Crystal & Symmetry & Theory & E_form [eV/atom] \\
\hline
Li2CuRh3S6 & No. 148 & RPA@r²SCAN & -0.8 \\